First-principles data

Calculations on As1 Be1 K1 (P-6m2) (keeping the KBeP lattice) with GW (G0W0@r2SCAN) yield a calculated smallest direct gap of 1.999 eV.
With PET-OMat-S+D3(BJ) (machine-learned potential), we obtain for 2H-tungsten(IV) selenide (P6_3/mmc) (+1.5% equibiaxial strain in (0001)) a lowest optical phonon at the zone centre (negative if imaginary) of 21.93 cm⁻¹.